According to DFT-r2SCAN, Hf₂MnCu in P4/mmm has a maximum local magnetic moment of 3.31 Bohr magnetons, a volume magnetization μ_0M of 0.32 T, a modulus of the electron spin polarization P(E_F) of 32 % and a ferromagnetic stabilization energy relative to the lowest competing magnetic order of 15 meV per magnetic atom.

At the DFT-r2SCAN level, Na₃Sr₃VAs₄ in P6₃mc shows a maximum local magnetic moment of 1.78 Bohr magnetons, a volume magnetization μ_0M of 0.08 T and a ferromagnetic stabilization energy relative to the lowest competing magnetic order of 3.7 meV per magnetic atom.

At the DFT-r2SCAN level, Ni₂VSi in I4/mmm shows a maximum local magnetic moment of 1.05 Bohr magnetons, a volume magnetization μ_0M of 0.00 T, a modulus of the electron spin polarization P(E_F) of 0.0 % and a ferromagnetic stabilization energy relative to the lowest competing magnetic order of -25.7 meV per magnetic atom.

According to DFT-PBE, FeCoBeSi in P4/nmm has a maximum local magnetic moment of 0.28 Bohr magnetons, a volume magnetization μ_0M of 0.08 T, a modulus of the electron spin polarization P(E_F) of 38 % and a ferromagnetic stabilization energy relative to the lowest competing magnetic order of 2 meV per magnetic atom.

At the r²SCAN+U level, FeTcO₄ in C2/m shows a maximum local magnetic moment of 3.89 Bohr magnetons, a volume magnetization μ_0M of 0.74 T, a modulus of the electron spin polarization P(E_F) of 100 % and a ferromagnetic stabilization energy relative to the lowest competing magnetic order of 50 meV per magnetic atom.

At the DFT-PBE level, CuCr₂B₂O₁₀ in C2 shows a maximum local magnetic moment of 0.56 Bohr magnetons, a volume magnetization μ_0M of 0.05 T and a ferromagnetic stabilization energy relative to the lowest competing magnetic order of 0.0 meV per magnetic atom.

At the DFT-r2SCAN level, AgMn₂FeTe₄ in P222₁ shows a maximum local magnetic moment of 4.36 Bohr magnetons, a volume magnetization μ_0M of 0.00 T and a ferromagnetic stabilization energy relative to the lowest competing magnetic order of -193 meV per magnetic atom.

At the DFT-r2SCAN level, Ni₂F₇ in I4/mmm shows a maximum local magnetic moment of 0.63 Bohr magnetons, a volume magnetization μ_0M of 0.11 T, a modulus of the electron spin polarization P(E_F) of 58 % and a ferromagnetic stabilization energy relative to the lowest competing magnetic order of 1 meV per magnetic atom.